First-principles data

When a (0001)-oriented slab of niobium disilicide (NbSi2) (~9 Å thick) is calculated with LDA, the work function is 4.24 eV.
When a neutral H interstitial in AgAl (space group Pmmn) (under -1.2% of biaxial strain in the (010) plane, 32-atom cell, Ag-rich) is calculated with r2SCAN (remark: doubtful: it includes the strain energy of another functional's geometry), the defect formation energy is 0.84 eV.
When an orthorhombic ordered W0.75Mo0.25Si2(010) slab (space group Cmmm) (3.9-Å-thick slab) is calculated with LDA, the work function is 4.68 eV.
We ran PBE+D3(BJ)+U on trigonal MgCd2Zn3S3Se3 (space group P31m) and found that its reciprocal of the direction-averaged inverse hole effective mass is 0.400 m_0 and its alloy formation enthalpy from the P3m1 parent compounds MgZnSSe and CdZnSSe is -1.679 meV atom⁻¹.
When LiSr2ReO6 (space group I4/m) is calculated with MACE-MPA-0 (machine-learned potential), the formation enthalpy is -2.49 eV per atom.
When the (11-20) surface of Ga2AlSbAs2 (space group P3m1) (8.3 Å film) is calculated with SevenNet-0 (machine-learned potential), the specific surface energy is 0.45 J/m2.
We ran PET-OMAD-S (machine-learned potential) on cubic Ca4SiI4 (space group P-43m) and found that its formation enthalpy is -1.00 eV per atom.
When a trigonal Ga3AsSb2(11-20) slab (space group P3m1) (8.5-Å-thick slab) is calculated with PBEsol, the specific surface energy is 0.55 J/m2.
We ran LDA on rhombohedral AsP3 (space group R-3m) (remark: doubtful: differences from other cells or methods may come from unequal k-meshes, smearings or other settings) and found that its C44 is 80.19 GPa.
When Ga-site Si in tetragonal Th2Ga (space group I4/mcm) (1 of 8 replaced) is calculated with PET-OMat-S (machine-learned potential), the substitution energy E_sub is -0.42 eV.
When a perovskite sodium magnesium trifluoride(100) slab (space group Pnma) (5.5-Å-thick slab) is calculated with PBEsol, the specific surface energy is 0.63 J/m2.
When a 2D form of trigonal HfSn3S8 (space group P-3m1) (2-layer slab) is calculated with rVV10, the valence band maximum below the vacuum level is 6.81 eV.
We ran PBEsol on a neutral Ru interstitial in hcp Ru (space group P63/mmc) (36-atom cell, from the pure elements) and found that its defect formation energy is 10.38 eV.
We ran r2SCAN on a neutral Hf vacancy in HfTaNbC3 (space group Imm2) (30-atom cell, from the pure elements) and found that its defect formation energy is 5.72 eV.
We ran PBE on Pt-site Au in tetragonal Ti2Pt2GeSi (space group P-4m2) (1 of 16 replaced) (remark: doubtful: the moment doesn't fit the electron count, so bands are partly filled on this k-mesh) and found that its net spin magnetic moment per cell is 0.776 Bohr magnetons and its largest local spin magnetic moment μ_spin is 0.099 Bohr magnetons.
When cubic NaCdGa2 (space group Fm-3m) is calculated with r2SCAN+D4 (remark: doubtful: the cell and its end members may not have kept one structure), the alloy formation enthalpy from the Fm-3m parent compounds NaCd3 and NaGa3 is 30.19 meV atom⁻¹.